First-principles data

| compound | symmetry | functional | result |
|---|---|---|---|
| La2CuAl2 | C2/m, #12 | r²SCAN | n(La 5d) per atom summed over filled states 2.3; occupied La 5d band center relative to the Fermi level -1.70 eV; n(La 4f) per atom summed over filled states 0.1; occupied La 4f band center relative to the Fermi level -1.19 eV; n(Cu 3d) per atom summed over filled states 9.7; occupied Cu 3d band center relative to the Fermi level -3.16 eV |
| Ti3Ir2Ga | P4/mmm, #123 | r²SCAN | Neel temperature 153 K; mean-field estimate of the ordering temperature 275 K; Weiss constant θ 254 K; spin-wave bandwidth 566 meV |